Simulation summary

According to MN15-L, In3GaP4O16 [C2] has an electron effective mass of 0.30 electron masses.